* 6R-calcium digermanide (R-3m): DFT (r2SCAN) mass density 4.38 g/cm3, formation energy with respect to competing phases -44 meV atom⁻¹, cohesive energy 3.84 eV/atom, N(E_F) 0.11 per eV per atom
* NiPt4 (I4/m): DFT (r2SCAN) mass density 19.16 g/cm3, formation energy with respect to competing phases 34 meV atom⁻¹, cohesive energy 5.53 eV/atom, N(E_F) 1.19 per eV per atom
* InNi2Y (Pmma): revTPSS mass density 7.74 g/cm3, N(E_F) 0.70 per eV per atom
* WC-type molybdenum monocarbide: DFT (r2SCAN) mass density 8.67 g/cm3, formation energy with respect to competing phases -59 meV atom⁻¹, cohesive energy 6.78 eV/atom, N(E_F) 0.19 per eV per atom; vs measured: density 8.774 g/cm³ (WC type, 298 K, theoretical, from lattice constants)
* CdPdTeO6 (P-31c): r²SCAN+rVV10 mass density 6.66 g/cm3, formation energy with respect to competing phases -47 meV atom⁻¹, cohesive energy 3.87 eV/atom
* ZrFe4Al (F-43m): DFT (r2SCAN) mass density 6.96 g/cm3, formation energy with respect to competing phases 38 meV atom⁻¹, cohesive energy 4.84 eV/atom, N(E_F) 0.72 per eV per atom
* Mn2TiO6 (P-31m): DFT (r2SCAN) mass density 4.96 g/cm3, formation energy with respect to competing phases 30 meV atom⁻¹, cohesive energy 5.55 eV/atom
* Cd2HgSSe2 (Cmc21): r²SCAN+rVV10 mass density 6.21 g/cm3, formation energy with respect to competing phases 29 meV atom⁻¹, cohesive energy 2.54 eV/atom
* Al4O8Si (P21): DFT (r2SCAN) mass density 3.13 g/cm3, formation energy with respect to competing phases 24 meV atom⁻¹, cohesive energy 6.43 eV/atom; vs measured: Al4O8Si (mullite, Pbam): density 3.096 g/cm³ (single crystal, 298 K)
* beta-potassium silanide: r²SCAN+rVV10 mass density 1.51 g/cm3, formation energy with respect to competing phases 45 meV atom⁻¹, cohesive energy 2.75 eV/atom
* C2CrTi (R-3m): DFT (r2SCAN) mass density 5.45 g/cm3, formation energy with respect to competing phases 67 meV atom⁻¹, cohesive energy 6.27 eV/atom, N(E_F) 0.49 per eV per atom
* AgLiO2 (P21/c): DFT (r2SCAN) mass density 5.42 g/cm3, formation energy with respect to competing phases 24 meV atom⁻¹, cohesive energy 3.41 eV/atom